{"compound": "trigonal RbB4N4", "space_group": "P-3m1", "method": "r2SCAN+rVV10", "magnetic moment [μB per atom]": 0.00}
{"compound": "tetragonal ZnPdO2", "space_group": "P42/mmc", "method": "HSE06 hybrid DFT", "computed band gap [eV]": 2.01}
{"compound": "monoclinic AlTiBO5", "space_group": "P21/c", "method": "r2SCAN+U, at 300 K with vibrations", "volume at 300 K with vibrations by r2SCAN+U [Å³ per atom]": 9.20}
{"compound": "monoclinic YAlSe2Cl2", "space_group": "P2/c", "method": "r2SCAN meta-GGA", "computed band gap [eV]": 3.59}
{"compound": "zinc-blende SiC", "method": "r2SCAN+rVV10", "formation energy [eV per atom]": -0.32, "experimental value": "formation enthalpy -62.7 kJ/mol (3C, 298 K)"}
{"compound": "Pt2IrTeSe5", "space_group": "Cm", "method": "r2SCAN meta-GGA", "volume [Å³ per atom]": 21.7}
{"compound": "trigonal AlSiHSe", "space_group": "P-3m1", "method": "r2SCAN+rVV10", "bulk modulus [GPa]": 26}
{"compound": "LiCa2NiN2", "space_group": "P42/mnm", "method": "r2SCAN meta-GGA", "density [g/cm³]": 3.18, "energy above competing phases [meV/atom]": 18, "cohesive energy [eV/atom]": 4.09}
{"compound": "BiB3O6", "space_group": "Pna21", "method": "r2SCAN meta-GGA", "shear modulus [GPa]": 113, "Young's modulus [GPa]": 270}
{"compound": "cubic PaS", "space_group": "Fm-3m", "method": "r2SCAN meta-GGA", "bulk modulus [GPa]": 128}
{"compound": "rhombohedral Mg31CoO32", "space_group": "R-3m", "method": "r2SCAN+U", "shear modulus [GPa]": 133, "Young's modulus [GPa]": 315}
{"compound": "monoclinic Ti5N2", "space_group": "C2/c", "method": "r2SCAN meta-GGA", "magnetic moment [μB per atom]": 0.00}
{"compound": "CuBe2BSe4", "space_group": "I-42m", "system": "carriers: electrons", "method": "a thermal average over PBEsol's bands (fitted to HSE06's, with spin-orbit coupling)", "electrons' conductivity mass on HSE06's bands [mₑ]": 0.463}
{"compound": "rhombohedral CrSiS3", "space_group": "R-3", "system": "temperature: 300, mass of: Cr, mass: 27.0", "method": "Boltzmann equation in r2SCAN+rVV10, with Cr's mass set to 27", "mean width of the phonons, as a share of their frequency, at 300 K by the Boltzmann equation in r2SCAN, with one element's mass changed [%]": 0.45, "share of the lattice thermal conductivity that is tunnelling between modes at 300 K by the Boltzmann equation in r2SCAN, with one element's mass changed [%]": 0.46, "share of the heat-carrying phonons' scattering that is by four-phonon collisions at 300 K by the Boltzmann equation in r2SCAN, with one element's mass changed [%]": 3.4, "free path beyond which half of the heat is carried at 300 K by the Boltzmann equation in r2SCAN, with one element's mass changed [nm]": 146.4}
{"compound": "In5Te6", "space_group": "C2/m", "method": "r2SCAN+rVV10", "density [g/cm³]": 6.65, "energy above competing phases [meV/atom]": 26, "cohesive energy [eV/atom]": 2.97, "states at Fermi level [per eV per atom]": 0.25}
{"compound": "triclinic ScIn2S4", "space_group": "P1", "method": "r2SCAN+rVV10", "magnetic moment [μB per atom]": 0.00}